## gaseous CH2Ph⁺, cation of: benzyl radical
ωB97M-V//ωB97X-D3(BJ) results
ground-state spin multiplicity: 1

## zinc-blende SiGe, iron interstitial (Feᵢ), an ordered alloy, charge 0, spin 1, about Td symmetry, nucleus: Si with 4 Ge at 2.40 Å, 6.05 Å from the atom with the most spin, mean of 12 alike
hybrid DFT (HSE06) results
remark: the isotropic part lacks core polarization
isotropic ²⁹Si hyperfine coupling a: 0.97 MHz
axial ²⁹Si hyperfine coupling b (A∥ = a + 2b): -0.02 MHz

## gaseous tBu⁻, singlet, anion of: tert-butyl radical
ωB97X-D3(BJ) results
remark: the ion is at best metastable
Hirshfeld charge on each CH3 group: -0.21 e
Hirshfeld charge on the C atom that bears no H: -0.37 e

## β-phase Si₃N₄ (0001) surface with areal densities of 6.0 NH₂/nm² and 6.0 NH/nm², band of the bend of NH bonded to two Si (the lower in wavenumber of 2 such; one mode per cell) at the reacting site before the step N-H* + SiMe2(NMe2)2 → N-SiMe2(NMe2)* + HNMe2, simulation cell of 1.5 nm²
DFT (PBEsol) results
remark: not checked against measurements; less sure, as it couples to atoms that were held
infrared intensity (per cell, field normal to the surface): 13 km/mol

## ZnSe [F-43m], slip by 1/2[1-10] on (111), shuffle set, p = 10×10²⁰ cm⁻³
DFT (r2SCAN) results
slip vector length: 4.007 Å

## amorphous-phase InGaZnO₄, O atom (bonded to 3 In and 1 Ga; 3.75 Å from the defect) at interstitial H (charge -1; as a hydroxyl; nearest metals Zn at 2.4 Å, Ga at 2.4 Å, Zn at 2.7 Å, In at 3.1 Å and In at 3.3 Å)
LAK on r²SCAN geometries results
remark: such values missed their lab check; a learned potential made the glass; metals trap two of the electrons, and in HSE06 such forms are almost never as stable as charge +1; includes a lasting rearrangement of the glass
quadrupole coupling C_Q of ¹⁷O: 4.03 MHz

## IrSi growth on the Si-terminated IrSi(011) surface (indexed with b < a < c) by thermal ALD with sequential pulses of Ir(Me-amd)(CO)₂ and then SiH₂I₂, doses: 10 Pa for 2 s then 100 Pa for 10 s, with 5 s purges, Me-amd: N,N'-dimethylacetamidinate
a mean-field microkinetic model on optB88-vdW//rev-vdW-DF2 (worse than guessing on published processes) results
remark: this model missed its lab check; growth from the precursor alone may be false; the precursor already loosens a ligand as it lands; the model has no sink for the precursor's carbon, so any that stays limits growth; some by-products' volatility is assumed; unlimited, CVD-like growth from an endless supply of gas, off the film's composition, with solid C favoured; may be a numerical spike
net Ir growth per cycle (200 °C): 3.5 atoms/nm²
net Si growth per cycle (200 °C): 5.9 atoms/nm²

## silicon (100)-(2×1) surface, dimer dangling bonds each saturated by one H, reaction Si-H* + SiMe3(NC4H8) → Si-SiMe3* + pyrrolidine (ligand exchange on a hydrogen-ended surface), surface supercell of 1.18 nm²
r²SCAN+rVV10 results
remark: not checked against measurements
adsorption energy before reaction (negative if bound): -0.51 eV
reaction energy (from the separated reactants to the separated products): 0.17 eV
reaction energy (from the separated reactants to the adsorbed products, before desorption): -0.21 eV
desorption energy of the gaseous product: 0.38 eV

## reaction Al(CH₃)₃Br* + ScBr₂* → Al(CH₃)₂Br* + Sc(CH₃)Br₂* on the Al/Sc-terminated Al₃Sc(111) surface
harmonic transition-state theory on r²SCAN+rVV10//rev-vdW-DF2 results
remark: the same calculation in rev-vdW-DF2 missed its lab check on barriers; an adsorbate has partly split; the saddle is only one stage's, and another may be higher; DFT didn't follow the whole path
log10 of the forward rate constant in s⁻¹ (200 °C, per site at unit coverages): 10.2
log10 of the forward rate constant in s⁻¹ (300 °C, per site at unit coverages): 10.6
log10 of the forward rate constant in s⁻¹ (400 °C, per site at unit coverages): 10.8

## methylated amorphous SiO₂ with 2.8 × 10¹⁴ Si-CH₃/cm² and 1.4 × 10¹⁴ OH/cm² (SiOCH model), reaction O-H* + Ru(EtCp)(dmpd) → O-Ru(EtCp)* + Hdmpd (Ru(EtCp)(dmpd) = (2,4-dimethylpentadienyl)(ethylcyclopentadienyl)ruthenium) at a full inhibitor layer of acetic acid (bound by AcOH + OH* → C2H3O2* + H2O; 0.7 per nm²), 10 Pa gas pressure, 1.45 nm² cell
transition-state theory on rev-vdW-DF2//r²SCAN+rVV10 results
remark: not checked against measurements; one patch of a glass that a learned potential made; the slab may have a lower form; the top may be a constrained point on the way into the layer; with estimated vibrations
Arrhenius activation energy of the reaction from the adsorbed state (250 °C): 1.52 eV
log10 of the rate constant of the reaction from the adsorbed state in s⁻¹ (250 °C): -1.5
log10 of the reverse rate constant in s⁻¹ (250 °C): 8.0
log10 of the reaction probability per collision (250 °C): -16.4

## formation of the loosely bound complex MoOCl₂(OH₂)⁻ and a free O atom by DEA to MoO₂Cl₂(OH₂) in the gas phase
PBE0-D3(BJ)//ωB97X-D3(BJ) results
remark: not checked against measurements
thermochemical threshold energy at 0 K: 3.81 eV

## a-Ta₂O₅ with a surface OH coverage of 4.7 per nm², reaction O-H* + MoO2Cl2 → O-MoO2Cl* + HCl at a full inhibitor layer of butanethiol (bound by BuSH + OH* → C4H9S* + H2O; 3.1 per nm²), supercell area of 1.27 nm²
optB88-vdW//r²SCAN+rVV10 results
remark: not checked against measurements; one patch of a glass that a learned potential made; the slab has a lower form
transition-state energy (relative to the separated reactants): -0.03 eV
activation barrier (from the adsorbed state): 0.90 eV
shift of the transition-state energy by the inhibitor (inhibited less uninhibited surface, each at its best site): 1.23 eV
reaction energy (from the separated reactants to the adsorbed products): -0.48 eV
reaction energy (from the separated reactants to the separated products): -0.12 eV

## ZrO₂:Yb (Pca2₁, 6.25% cation-site substitution, 1.56% of O sites vacant for charge balance), fully relaxed, one Zr₃₀Yb₂O₆₃ SQS, uniform shift-across (SA) switching path through Pbcm, O passing through the cation planes
DFT (PBEsol) results
remark: the same calculation in r2SCAN+rVV10 missed its lab check; real films switch at far lower fields
intrinsic coercive field from the path's steepest slope (forward): 16.0 MV/cm
intrinsic coercive field from the path's steepest slope (backward): 14.7 MV/cm

## one Au adatom on a bare (010)-oriented NiSi surface (Pnma cell with its shortest axis along b)
rev-vdW-DF2 results
remark: the same calculation in r2SCAN+rVV10 missed its lab check on barriers; the thin slab distorts; the surface is metastable, as it has a lower form
hopping diffusion barrier in the easiest direction: 0.146 eV
hopping diffusion barrier in the second easiest direction: 1.120 eV

## hydrogenated silicon nitride glass (SiN:H, H atomic fraction 20%) represented by Si₄₄N₆₂H₂₆, reaction Si-H + CH3OH → Si-OCH3 + H2 of one molecule with one Si-H bond, at one 1.47 Å bond picked as typical, with the attacked Si bonded to H at 1.47, N at 1.70, N at 1.73 and N at 1.78 Å, and the leaving H to 1 Si, in the product
r²SCAN+rVV10 results
remark: the glass is a bond-switching model
distance from the attacked Si to the molecule's O: 1.63 Å

## fluorinated anatase TiO2(101), with 10.3 F per nm², ligand transfer F* + SiCl2(CH3)2 → Cl* + SiFCl(CH3)2, which hands Cl to a top Ti atom (originally bonded to 4 O and 2 F), 1.16 nm² cell
rev-vdW-DF2//r²SCAN+rVV10 results
remark: r2SCAN+rVV10 missed its lab check on barriers; includes a rearrangement after desorption
overall barrier (largest rise from any state to a later one, desorption included): 1.26 eV

## (10-14) MgCl₂, ligand transfer Cl* + HCOOH → HCOO* + HCl, which hands HCOO to a top Mg atom (originally bonded to 5 Cl), cell area 1.56 nm²
transition-state theory on RPBE//r²SCAN+rVV10 results
remark: r2SCAN+rVV10 missed its lab check on barriers; a lower path may exist; the products lie above the transition state
log10 of the rate of crossing the barrier in s⁻¹ (from the gas at 1 Torr, per free site, 150 °C): -3.2
log10 of the rate of crossing the barrier in s⁻¹ (from the gas at 1 Torr, per free site, 250 °C): -2.4
log10 of the rate of crossing the barrier in s⁻¹ (from the gas at 1 Torr, per free site, 350 °C): -1.8
log10 of the rate constant of crossing the barrier in s⁻¹ (from the adsorbed state, 150 °C): 3.1
log10 of the rate constant of crossing the barrier in s⁻¹ (from the adsorbed state, 250 °C): 4.9
log10 of the rate constant of crossing the barrier in s⁻¹ (from the adsorbed state, 350 °C): 6.2

## gaseous RuO2H⁻, singlet, anion of: hydridodioxoruthenium
ωB97X-D3(BJ) results
zero-point energy: 0.326 eV

## α-Al₂O₃, hydrogen interstitial complexed with a fluorine atom occupying an oxygen lattice site (Hᵢ–F_O), spin-1/2 center with charge -1 and roughly C1 symmetry
PBEsol on HSE06 geometries results
remark: this charge is never the stable one
net spin on all the Al atoms: 0.50 electrons
net spin on all the F atoms: 0.07 electrons
net spin on all the H atoms: 0.14 electrons
net spin on all the O atoms: 0.30 electrons

## polar orthorhombic (Pca21) ZrO2 with Si on 6.25% of the cation sites, (111) film at -1% biaxial strain, one quasi-random Zr30Si2O64 cell, lowest unconstrained path found for polarization reversal in 32 formula units
HSE06 on r²SCAN+rVV10 geometries results
remark: not checked against measurements; the path passes a structure below both polar states
switching barrier: 2.8 meV per formula unit

## Cl substituting for Si at the coincidence interface of Si-terminated CoSi2(111) with bcc Ta(110), area per solute 1.22 nm², surface cell ratio 5:8, relative rotation 24.7°, residual Ta strain 0.5% / -1.5%
DFT (PBEsol) results
remark: the same calculation in r2SCAN missed its lab check; an idealized interface, with no sites tried inside the Ta; the conductor would break within itself first
Rice-Wang change in the work of separation per solute atom (negative if embrittling) (solute on the Ta fracture surface): -3.33 eV

## gaseous MnCl3⁺, sextet, rearranged, cation of: manganese trichloride
ωB97X-D3(BJ) results
Hirshfeld charge on the Mn atom: 0.65 e
least positive Hirshfeld charge on one Cl atom: -0.14 e
most positive Hirshfeld charge on one Cl atom: 0.24 e
Hirshfeld spin population on the Mn atom: 4.71
lowest Hirshfeld spin population on one Cl atom: 0.05
highest Hirshfeld spin population on one Cl atom: 0.19

## an adlayer of atomic C on Ni-terminated δ-Ni2Si(100) (axes b < a < c), 1.05 nm² cell
rev-vdW-DF2 results
remark: not checked against measurements; the surface itself rearranges; may be far too high, as forms that rebuild the surface were set aside
mean formation energy per adsorbate (7.6 per nm², against CH4(g) and H2(g)): 2.76 eV

## H⁻ production by DEA to gas-phase MoH(CO)₅ with Mo(CO)₅ as the neutral fragment
B2GP-PLYP-D3(BJ)//ωB97X-D3(BJ) results
remark: not checked against measurements
thermochemical threshold energy at 0 K: 0.86 eV

## cubic BAs, tungsten interstitial (Wᵢ)
DFT (r2SCAN) results
remark: the spin is unsure; a lower state may be missing
unpaired electrons (charge +2): 0.0
unpaired electrons (charge +1): 1
unpaired electrons (charge 0): 0.0
local moment on the W atom (charge +1, in its PAW sphere): 0.33 μB

## SrMgPt [Pnma], r²SCAN geometry, b < a < c setting
r²SCAN + SOC results
ballistic conductance per area (across the (111) plane): 0.306 ×10¹⁵ S/m²

## silyl-transfer reaction SiHCl₃ + Si₂Cl₆ → SiHCl₂SiCl₃ + SiCl₄ in the gas phase
transition-state theory with Eckart tunneling on PBE0-D3(BJ)//ωB97X-D3(BJ) results
remark: not checked against measurements
log10 of the rate constant in cm³ molecule⁻¹ s⁻¹ (100 °C, high-pressure limit): -54.6
log10 of the rate constant in cm³ molecule⁻¹ s⁻¹ (200 °C, high-pressure limit): -46.3
log10 of the rate constant in cm³ molecule⁻¹ s⁻¹ (300 °C, high-pressure limit): -40.8
log10 of the rate constant in cm³ molecule⁻¹ s⁻¹ (400 °C, high-pressure limit): -37.0

## CH₂ precursor or reactant on an unpassivated cubic TaN (100) surface, distorted, adsorbed as the whole molecule, 0.65 per square nanometre
RPBE results
remark: the thin slab distorts; the surface is metastable, as it has a lower form
shortest bond from adsorbate C to surface Ta: 2.24 Å

## In-Zn-O in the amorphous phase (In:Zn at. ratio 1:1), O atom (bonded to 1 In and 2 Zn; 3.21 Å from the defect) at an O vacancy (charge 0; the missing O was bonded to 2 In and 1 Zn; nearest metals In at 1.7 Å, Zn at 2.0 Å, In at 2.2 Å, In at 3.1 Å and Zn at 3.8 Å)
DFT (r2SCAN) results
remark: not checked against measurements; a learned potential made the glass; with the core hole its sign may differ
initial-state O 1s binding-energy shift (relative to its element's mean in the defect-free film): -0.19 eV
initial-state O 1s binding-energy shift (relative to the same atom without the defect): 0.17 eV

## Ti₂CN [I4₁/amd], molybdenum diffusion via vacancies, ordered compound, not a random alloy, X_Ti–V_Ti pair (X = migrating atom)
optB86b-vdW on r²SCAN geometries results
remark: the same calculation in r2SCAN missed its lab check; diffusion in real samples may be far faster
activation energy of diffusion with equilibrium vacancies (against bulk Ti): 10.09 eV

## breaking of the silicon-silicon bond in SiH(SiH₃)F-SiH₃ (a molecular model of silicon) by liquid water, associative reaction in pure water with 3 more waters included explicitly, alternative to the lowest route found
ωB97M-V/SMD//B3LYP-D4 results
remark: this method missed its lab check
Gibbs energy barrier at 25 °C (largest rise from the reactants or any minimum reached first): 96.4 kJ/mol

## RhAl [Pm-3m], nitrogen interstitial (Nᵢ), N incorporated from NH₃ with loss of H₂, at its preferred site coordinated to 2 Rh and 4 Al
DFT (r2SCAN) results
remark: not checked against measurements
solution energy (without zero-point energy): 3.95 eV
solution energy (with zero-point energy): 3.53 eV